Mo(PF)(a) → Mo(a) + PF(a) on the (110) face of molybdenum / harmonic transition-state theory on optB88-vdW//rev-vdW-DF2 (remark: the same calculation in rev-vdW-DF2 missed its lab check on barriers) / log10 of the forward rate constant in s⁻¹ (200 °C): 5.1 / log10 of the forward rate constant in s⁻¹ (300 °C): 6.4 / log10 of the forward rate constant in s⁻¹ (400 °C): 7.3 / log10 of the backward rate constant in s⁻¹ (300 °C, per site at unit coverages): 6.2
elementary step CH₃C(CH)CHC(CH₃)CH₂O* + * → CH₃C(C)CHC(CH₃)CH₂O* + H* on Ru(10-11) / harmonic transition-state theory on rev-vdW-DF2 (remark: this method missed its lab check on barriers) / log10 of the forward rate constant in s⁻¹ (200 °C): 9.8 / log10 of the forward rate constant in s⁻¹ (300 °C): 10.4 / log10 of the forward rate constant in s⁻¹ (400 °C): 10.8 / log10 of the backward rate constant in s⁻¹ (300 °C, per site at unit coverages): 5.3